First-principles data

According to PET-OMAD-S+D3(BJ) (machine-learned potential), cubic AuZrCaLi [F4̄3m] has a bulk modulus of 77 GPa.

According to GGA-PBEsol, Ta4InC2P [P-6m2] has a bulk modulus of 208 GPa.

At the GGA-PBEsol level, Zr4PtCu [I422] shows a bulk modulus of 136 GPa.

According to PET-OMAD-S (machine-learned potential), TaMoRu3Pt3 [P-6m2] has a bulk modulus of 292 GPa.

According to SevenNet-l3i5 (machine-learned potential), tetragonal Mn₂GeS₄ [I4̄2m] (remark: doubtful: it relaxed to a cell whose proportions differ from the given one's by over 8%) has a bulk modulus of 41 GPa.

According to PET-OMAD-S (machine-learned potential), trigonal Nb₆CN₂ [P312] has a bulk modulus of 227 GPa.

According to PET-OMAD-S (machine-learned potential), orthorhombic Zn₃PdIr₂ [Cmmm] has a bulk modulus of 199 GPa.

At the GGA-PBEsol level, Ag2AlAsS4 [P1] shows a bulk modulus of 46 GPa.

According to GGA-PBEsol, orthorhombic ZnPInS₄ [Imma] has a bulk modulus of 78 GPa.

At the DFT-LDA level, tetragonal CdSiAs₂ [P4̄m2] shows a bulk modulus of 70 GPa.

According to PET-MAD-S 1.6 (machine-learned potential), rhombohedral RhNaSSe [R3m] has a bulk modulus of 65 GPa.

According to HSE06+D3(BJ), monoclinic ThCdBr₆ [C2/m] has a bulk modulus of 20 GPa.

According to GGA-PBEsol, rhombohedral Sc₂SiTe [R3̄m] has a bulk modulus of 74 GPa.

According to GGA-PBEsol, HfPdSi [P-62m] has a bulk modulus of 183 GPa.

At the GGA-PBEsol level, orthorhombic CoMnSrAs₂ [F222] shows a bulk modulus of 76 GPa.

According to GGA-PBEsol, orthorhombic PdSrH₄ [Immm] has a bulk modulus of 40 GPa.

According to MACE-MPA-0 (machine-learned potential), monoclinic ZnSn₂Pb₃Te₆ [C2/m] has a bulk modulus of 28 GPa.

According to GGA-PBEsol, hexagonal ScSeF [P6₃/mmc] has a bulk modulus of 109 GPa.

According to PET-OMat-S (machine-learned potential), trigonal CdAgNaS₂ [P3m1] has a bulk modulus of 33 GPa.

At the GGA-PBEsol level, rhombohedral GaPdSrBa [R3m] shows a bulk modulus of 20 GPa.

According to GGA-PBEsol, cubic Mo₄ZrTa [F4̄3m] has a bulk modulus of 227 GPa.

At the GGA-PBEsol level, tetragonal ordered CuGa₀.₅Al₀.₅Te₂ [I4̄2m] shows a bulk modulus of 57 GPa.

At the GGA-PBEsol level, orthorhombic AlGa₃Sc₂N₆ [Cmmm] shows a bulk modulus of 219 GPa.

At the PET-OMat-S (machine-learned potential) level, tetragonal SnCdCuAgS₄ [I4̄] shows a bulk modulus of 56 GPa.

At the HSE06 hybrid DFT level, InGa3P2Sb2 [Amm2] shows a bulk modulus of 63 GPa.

According to GGA-PBEsol, rhombohedral ordered Cd₀.₂Zn₀.₈S [R3m] has a bulk modulus of 74 GPa.

At the HSE06 hybrid DFT level, PtZn2Cu [Cmmm] shows a bulk modulus of 147 GPa.

At the PET-OMat-S (machine-learned potential) level, Y3Cu3SiGe2 [P-62m] shows a bulk modulus of 92 GPa.

At the PET-MAD-S 1.6 (machine-learned potential) level, Ba2AlVO6 [Fm-3m] shows a bulk modulus of 177 GPa.

At the PET-OMat-S (machine-learned potential) level, tetragonal HgZr₂Mg₂ [I4/mmm] shows a bulk modulus of 68 GPa.

At the GGA-PBEsol level, monoclinic ordered In₀.₅Al₀.₅BN₂ [Pm] shows a bulk modulus of 237 GPa.

According to PET-OMAD-S (machine-learned potential), tetragonal In₂SbBi [I4̄2d] has a bulk modulus of 36 GPa.